DFT results

Nb2As3P, thin (010)-oriented layer, about 8 Å thick (on the ordered crystal's own axes), with Sb for the outermost As / GGA-PBEsol (remark: doubtful: the cells may differ in a second way, such as a distortion that only some of them made, so their differences needn't come from the stated change) / nearest-neighbour distance from a substitution site to the rest of the slab: 2.560 Å